Simulation summary

At the r2SCAN level, the Cuᵢ–Ca_{Hf} complex in m-hafnium(IV) oxide (charge +1) (remark: such values missed their lab check) shows an initial-state O 1s core-level shift ΔE_B with respect to the perfect crystal for the atom at 5.7 Å from the defect centre of 0.46 eV. At the r2SCAN level, the Si_{Ge}–Si_{Ge} complex in rutile germanium(IV) oxide [No. 136] (charge 0) (remark: such values missed their lab check) shows an initial-state O 1s core-level shift ΔE_B with respect to the perfect crystal for the atom at 3.4 Å from the defect centre of -0.10 eV, an initial-state O 1s core-level shift ΔE_B with respect to the perfect crystal for the atom at 3.5 Å from the defect centre of -0.14 eV, an initial-state Ge 2p core-level shift ΔE_B with respect to the perfect crystal for the atom at 3.9 Å from the defect centre of 0.06 eV and an initial-state Ge 2p core-level shift ΔE_B with respect to the perfect crystal for the atom at 4.7 Å from the defect centre of 0.09 eV. At the r2SCAN level, the point defect Pt_{Hf} in ordered Hf₀.₅Zr₀.₅O₂ [No. 7] (polar orthorhombic phase, Hf and Zr in alternate (001) planes, charge -4) (remark: such values missed their lab check) shows an initial-state chemical shift of the oxygen 1s binding energy, referenced to the perfect host, for the atom with the 3rd highest value among 3 distinct kinds located 2.2 Å from the centre of the defect of -0.92 eV, an initial-state O 1s core-level binding energy shift relative to the pristine crystal for an atom 2.2 Å from the defect center (2nd highest value among 3 inequivalent site types at that distance) of -0.19 eV, an initial-state ΔE_B(O 1s), defective minus perfect crystal, for a single atom 2.2 Å from the defect centre (highest signed value of 3 site types there) of 0.05 eV, an initial-state O 1s core-level shift ΔE_B with respect to the perfect crystal for the atom at 2.5 Å from the defect centre of -1.16 eV, an initial-state O 1s core-level shift ΔE_B with respect to the perfect crystal for the atom at 2.6 Å from the defect centre of -1.18 eV and an initial-state O 1s core-level shift ΔE_B with respect to the perfect crystal for the atom at 2.7 Å from the defect centre of -1.06 eV.